We ran B3LYP-D4/C-PCM with no outer waters on [Ru(C$_{6}$H$_{4}$O$_{2}$)$_{3}$]3− in water (octahedral, doublet, ligand bound by 6 phenolic O; ligand, in any protonation state: catecholate) and found that its shortest bond length from Ru to the ligand's phenolic O is 2.040 Å and its longest bond length from Ru to the ligand's phenolic O is 2.098 Å.